First-principles data

According to PBEsol + spin-orbit coupling, cubic Ca3Ir4Si4 [I-43m] has a resistivity rise at 300 K of 0.38 % per K, a resistivity at 77 K of 21 μΩ cm, a resistivity of 8nm wire along best of three axes at 300 K of 190 μΩ cm, a current weighted mean free path at 300 K of 3.5 nm, a Drude lifetime at 300 K of 9.0 fs and an electronic thermal conductivity by Wiedemann Franz at 300 K of 5.1 W/(m K).

At the DFT-r2SCAN level, wurtzite-stannite Cu2MnGeSe4 shows an energy above hull of 12 meV/atom, a cohesive energy of 3.58 eV/atom and a density of 5.30 g/cm³. As measured, it has a density of 5.26 g/cm³ (orthorhombic, calculated from lattice parameters).

According to r²SCAN+U and HSE06, triclinic Mn2(PO4)(P2O7) [P-1] has a highest polar longitudinal frequency of 1277 cm-1.

At the HSE06 + spin-orbit coupling level, holes in monoclinic ordered AgTe0.5Se0.5 [Cm] shows a Seebeck coefficient at 300 K (doping 1e+18 per cm³) of -11 μV/K, a Seebeck coefficient at 300 K (doping 1e+19 per cm³) of -11 μV/K, a Seebeck coefficient at 300 K (doping 1e+20 per cm³) of -12 μV/K and a Seebeck coefficient at 300 K (doping 1e+21 per cm³) of 9 μV/K.